Computed values

According to r²SCAN+rVV10, K2La2Ti3O10 (space group I4/mmm) has a modulus of rigidity of 61 GPa and a Young modulus of 157 GPa.

According to r²SCAN with spin-orbit coupling, Au2 Hg1 S2 (space group No. 19) has a Rashba coupling strength α_R at the bottom of the conduction band in r2SCAN of 0.30 eV Å, a fraction of the CBM spin texture along a single axis (r2SCAN) of 52 %, an overall single-axis fraction of the CBM spin texture (r2SCAN) of 52 % and a valley splitting at the valence band maximum (r2SCAN) of 0.000 meV.

At the DFT (PBE) level, LiCuMnS2 (space group P2/m) shows a mass density of 3.89 g cm⁻³, an E_compound − E_competing phases of 13 meV per atom and an energy of cohesion of 3.75 eV atom⁻¹.

At the r2SCAN meta-GGA level, Lu1 Pd1 Zn2 (space group No. 216) shows a calculated band-gap energy of 0.00 eV.

At the r2SCAN meta-GGA level, H1 La1 O1 Se1 (space group No. 129) shows a mass density of 5.00 g cm⁻³, an E_compound − E_competing phases of 43 meV per atom and an energy of cohesion of 5.06 eV atom⁻¹.

According to HSE06 hybrid DFT, Br1 F2 K1 (space group No. 123) has a calculated direct band gap of 3.31 eV.

At the r²SCAN+U level, spinel LiV2O4 shows a maximum magnetic moment on an individual atom of 1.19 Bohr magnetons, a magnetization of 0.50 T, an absolute value of the spin polarization at E_F of 100 % and a lowest energy among non-FM spin configurations, referenced to FM of 19.2 meV per magnetic atom.

According to r2SCAN meta-GGA, Ba1 N4 P2 (space group No. 182) has a magnetization M of 0.00 μ_B/atom.